Computed values

gas-phase dissociation AuCl(CNMe)⁺ → AuCl⁺ + CNMe, CNMe: methyl isocyanide | ωB97M-V//ωB97X-D3(BJ) (remark: not checked against measurements) | ΔE of dissociation at 0 K 3.69 eV
gas-phase dissociation Ta(vinyl)Cl4⁻ → TaCl4 + C2H3⁻ | ωB97M-V//ωB97X-D3(BJ) (remark: not checked against measurements) | ΔE of dissociation at 0 K 4.35 eV
the gas-phase dissociation SBr⁺ → S + Br⁺ | ωB97M-V//ωB97X-D3(BJ) (remark: not checked against measurements) | ΔE of dissociation at 0 K 4.83 eV
the gas-phase dissociation Ru(MeCp)H⁻ → Ru(MeCp)⁻ + H | ωB97M-V//ωB97X-D3(BJ) (remark: not checked against measurements; a ground state's spin is unsure) | ΔE of dissociation at 0 K 3.36 eV
breakup of the free negative ion MoO₂(OH)⁻ into MoO(OH) and O⁻ fragments | ωB97M-V//ωB97X-D3(BJ) (remark: not checked against measurements) | ΔE of dissociation at 0 K 6.66 eV
gas-phase dissociation Ti(OMe)4(OH2)⁺ → Ti(OMe)3(OH2) + OCH3⁺ (rearranged) | ωB97M-V//ωB97X-D3(BJ) (remark: not checked against measurements) | ΔE of dissociation at 0 K 2.55 eV
dissociation of SiF₂(NH₃)⁺ into SiF₂⁺ and NH₃ in the gas phase | ωB97M-V//ωB97X-D3(BJ) (remark: not checked against measurements) | ΔE of dissociation at 0 K 3.28 eV
reaction CF₃OCF₃⁺(g) → CF₃OCF₂⁺(g) + F(g), parent molecule: bis(trifluoromethyl) ether | ωB97M-V//ωB97X-D3(BJ) (remark: not checked against measurements) | ΔE of dissociation at 0 K 0.52 eV
gas-phase dissociation Cu(OAc)⁻ (rearranged) → Cu + OAc⁻ | ωB97M-V//ωB97X-D3(BJ) (remark: not checked against measurements) | ΔE of dissociation at 0 K 1.37 eV
reaction YI₂⁺(g) → YI⁺(g) + I(g) | ωB97M-V//ωB97X-D3(BJ) (remark: not checked against measurements; includes a large, rough spin-orbit shift) | ΔE of dissociation at 0 K 3.42 eV
breakup of the free negative ion YF₃⁻ into YF₂ and F⁻ fragments | ωB97M-V//ωB97X-D3(BJ) (remark: not checked against measurements) | ΔE of dissociation at 0 K 4.28 eV
gas-phase reaction Si(O)H₂⁻ → Si(O)H⁻ + H | ωB97M-V//ωB97X-D3(BJ) (remark: not checked against measurements) | ΔE of dissociation at 0 K 2.20 eV